{"compound": "LaLu2Cu3Si3", "space_group": "P-6m2, hexagonal", "method": "r2SCAN meta-GGA", "density [g/cc]": 7.57, "cohesion energy [eV/atom]": 4.93, "electronic density of states at the Fermi level N(E_F) [per eV per atom]": 0.317}
{"compound": "Al2SeS", "space_group": "R3m, rhombohedral", "method": "rev-vdW-DF2", "density [g/cc]": 2.93, "decomposition energy ΔE_d (compound minus competing phases) [meV per atom]": 20}
{"compound": "BaSbO2Br", "space_group": "P4/nmm, tetragonal", "method": "r2SCAN+rVV10", "density [g/cc]": 5.79, "cohesion energy [eV/atom]": 4.50}
{"compound": "Ca4Rh3H12", "space_group": "Im-3m, cubic", "method": "r2SCAN+rVV10", "density [g/cc]": 4.22, "decomposition energy ΔE_d (compound minus competing phases) [meV per atom]": -21, "cohesion energy [eV/atom]": 3.54, "electronic density of states at the Fermi level N(E_F) [per eV per atom]": 0.13}
{"compound": "Lu2MgSe4", "space_group": "Fd-3m, cubic", "method": "r2SCAN+rVV10", "density [g/cc]": 6.18, "decomposition energy ΔE_d (compound minus competing phases) [meV per atom]": -2, "cohesion energy [eV/atom]": 5.03}
{"compound": "CsRbO", "space_group": "R-3m, rhombohedral", "method": "rev-vdW-DF2", "density [g/cc]": 4.14, "decomposition energy ΔE_d (compound minus competing phases) [meV per atom]": 18}
{"compound": "PbTiO4", "space_group": "P2/c, monoclinic", "method": "r2SCAN+rVV10", "density [g/cc]": 7.52, "decomposition energy ΔE_d (compound minus competing phases) [meV per atom]": 3, "cohesion energy [eV/atom]": 5.44}
{"compound": "TlCuF3", "space_group": "I4/mcm, tetragonal", "method": "r2SCAN meta-GGA", "density [g/cc]": 7.50, "decomposition energy ΔE_d (compound minus competing phases) [meV per atom]": -32, "cohesion energy [eV/atom]": 3.63}